Calculations on Mg on Si's site next to vanadium (V, which isn't a vacancy) on Si's site in 4H-SiC (P63mc) (4H polytype, charge +1, Cs symmetry) with PBEsol at r²SCAN's lattice yield a mean Mg–C distance (defect Mg to 4 C neighbours) of 2.113 Å.